First-principles data

According to r²SCAN, YAu$_2$Si (Cmcm, No. 63) has a 4d-projected local density of states at the Fermi level per eV per yttrium atom of 0.49, a 5d-projected local density of states at the Fermi level per eV per gold atom of 0.12 and a 3p-projected local density of states at the Fermi level per eV per silicon atom of 0.48.